Task: estimate the DFT-LDA result for Si substituting for As (site 3 of 3) in Ca2TiNi3As4 (calcium titanium nickel arsenide) [C222] (sublattice concentration 1/12) (remark: doubtful: the average over energy may be far from the value at the Fermi level itself, and can even change the other way).
Answer: density of states N(E) averaged over approximately E_F ± 0.4 eV 0.500 states/eV per atom

Q: What does rVV10 give for Bi substituting for Nb (next to 3 S and 3 Se) in Nb2Sn2S7Se [P3m1] (sublattice concentration 1/6)?
A: The density of states N(E) averaged over approximately E_F ± 0.4 eV is 0.404 states/eV per atom.

Q: What does rVV10 give for Hf2TiTaS2Te5Se [Pm]?
A: The density of states N(E) averaged over approximately E_F ± 0.4 eV is 0.469 states/eV per atom and the energy of mixing ΔE_mix (reference states: Hf3TaS2Te5Se and Ti3TaS2Te5Se, both in space group Pm) is -4.152 meV atom⁻¹.

Q: What does GAM give for Mn2Ni3Ge (manganese nickel germanide) [R-3m]?
A: The density of states N(E) averaged over approximately E_F ± 0.4 eV is 0.632 states/eV per atom, the spin polarisation near the Fermi level is -28.50 % and the largest on-site spin moment is 3.926 μB.

Task: estimate the LAK result for Pt5AgSi (platinum silver silicide) [P4/mmm].
Answer: density of states N(E) averaged over approximately E_F ± 0.4 eV 0.672 states/eV per atom

Task: estimate the DFT (PBEsol) result for a neutral Fe vacancy in Ba3Fe2O5Te [P4/mmm] (33-atom cell) (remark: not the ground state).
Answer: density of states N(E) averaged over approximately E_F ± 0.4 eV 0.423 states/eV per atom, spin polarisation near the Fermi level -11.91 %, net spin magnetisation per cell 20.22 μB and largest on-site spin moment 3.236 μB

Task: estimate the DFT-LDA result for the neutral Sn vacancy in La3PdSn3Ge2 (lanthanum palladium tin germanide) [P31m] (cell size N_atoms = 27).
Answer: density of states N(E) averaged over approximately E_F ± 0.4 eV 0.568 states/eV per atom

Q: What does BLYP give for a neutral interstitial B atom in TaCuGe2 (tantalum copper germanide) [P4/nmm] (cell size N_atoms = 32)?
A: The density of states N(E) averaged over approximately E_F ± 0.4 eV is 0.281 states/eV per atom.

Q: What does DFT-LDA give for a neutral In-on-Ti antisite (next to 2 In and 10 Ti) in Ti5In [P-62m] (36-atom cell)?
A: The density of states N(E) averaged over approximately E_F ± 0.4 eV is 1.208 states/eV per atom.

Q: What does r2SCAN meta-GGA give for a neutral N vacancy (site 2 of 3) in In3Al2N3As2 [Cm] (30-atom cell)?
A: The density of states N(E) averaged over approximately E_F ± 0.4 eV is 0.185 states/eV per atom.

Task: estimate the DFT (PBEsol) result for Ge substituting for C (site 2 of 4) in TiNb7Al4C4 (titanium niobium aluminum carbide) [P3m1] (Ge doping level: 25%).
Answer: density of states N(E) averaged over approximately E_F ± 0.4 eV 0.474 states/eV per atom

Task: estimate the DFT-LDA result for the neutral Ca vacancy (3-fold site) in SrCa2Cu2 intermetallic [Cc] (cell size N_atoms = 30).
Answer: density of states N(E) averaged over approximately E_F ± 0.4 eV 0.616 states/eV per atom

Task: estimate the r2SCAN meta-GGA result for Mn2SnPb3 intermetallic [Fmm2].
Answer: density of states N(E) averaged over approximately E_F ± 0.4 eV 0.622 states/eV per atom, spin polarisation near the Fermi level -34.44 % and largest on-site spin moment 3.657 μB

Q: What does SCAN give for a neutral Al vacancy in Hf2Cr3Al [R-3m] (24-atom cell)?
A: The density of states N(E) averaged over approximately E_F ± 0.4 eV is 1.168 states/eV per atom.

Q: What does HSE06 hybrid DFT give for Re substituting for Mn in CrB-type manganese monoboride (sublattice concentration 1/12)?
A: The density of states N(E) averaged over approximately E_F ± 0.4 eV is 0.265 states/eV per atom, the spin polarisation near the Fermi level is -25.10 %, the net spin magnetisation per cell is 33.72 μB and the largest on-site spin moment is 3.329 μB.

Q: What does mBEEF give for Sc6AsSe5 [C2/m]?
A: The density of states N(E) averaged over approximately E_F ± 0.4 eV is 0.525 states/eV per atom.

Task: estimate the r2SCAN+rVV10+SOC result for the neutral Pt vacancy (next to 2 Ag and 10 Pt) in Pt13Ag3 intermetallic [P-6m2] (cell size N_atoms = 48).
Answer: density of states N(E) averaged over approximately E_F ± 0.4 eV 0.999 states/eV per atom

Q: What does HISS give for Ti8Ta6Al intermetallic [R-3]?
A: The density of states N(E) averaged over approximately E_F ± 0.4 eV is 0.836 states/eV per atom.

Task: estimate the SG4 result for the neutral Ba vacancy (site 3 of 3) in KBa3Nb4O12 (potassium barium niobium oxide) [P4/mmm] (cell size N_atoms = 40).
Answer: density of states N(E) averaged over approximately E_F ± 0.4 eV 0.189 states/eV per atom

Q: What does DFT (PBEsol) give for Bi substituting for Ag (3-fold site) in Ag5Pb2O6 (silver lead oxide) [P-31m] (sublattice concentration 1/10)?
A: The density of states N(E) averaged over approximately E_F ± 0.4 eV is 0.241 states/eV per atom.

Task: estimate the HSE06 hybrid DFT result for the neutral Ba vacancy in Ba2Pt6GaGe (barium platinum gallium germanide) [R-3m] (cell size N_atoms = 30).
Answer: density of states N(E) averaged over approximately E_F ± 0.4 eV 0.281 states/eV per atom

Q: What does r2SCAN+rVV10 give for Zn substituting for Ni (site 3 of 4) in Ni4Cu3Al7 intermetallic [Amm2] (Zn doping level: 12.5%)?
A: The density of states N(E) averaged over approximately E_F ± 0.4 eV is 0.271 states/eV per atom.

Task: estimate the DFT (PBEsol) result for a neutral As-on-Rh antisite (12-fold site) in SrRh6GeAs3 [P-6m2] (33-atom cell).
Answer: density of states N(E) averaged over approximately E_F ± 0.4 eV 0.469 states/eV per atom

Q: What does DFT (PBEsol) give for the neutral Ni vacancy (next to 4 In and 8 Ni) in Ni6InSn intermetallic [P4/mmm] (cell size N_atoms = 32)?
A: The density of states N(E) averaged over approximately E_F ± 0.4 eV is 1.130 states/eV per atom, the spin polarisation near the Fermi level is -10.60 % and the largest on-site spin moment is 0.183 μB.